r2SCAN+rVV10 predicts that K2TeCl6 (P21/c) has a highest vibration at Γ, without the longitudinal shift of 284 cm⁻¹, a strongest Raman line between 120 and 400 cm⁻¹ of 284 cm⁻¹, a scattering efficiency of the strongest Raman line between 120 and 400 cm⁻¹ of 639.7 10⁻⁹ per cm and steradian, a scattering efficiency of all the Raman lines between 120 and 400 cm⁻¹, longitudinal ones aside of 1719.1 10⁻⁹ per cm and steradian and a share of the strongest Raman line between 120 and 400 cm⁻¹ in the spectrum's area of 33 %. When K2TeCl6 (phase not stated) is measured, the highest zone-centre phonon is 301 cm⁻¹ (Raman-active A1g Te-Cl stretch, IR and Raman).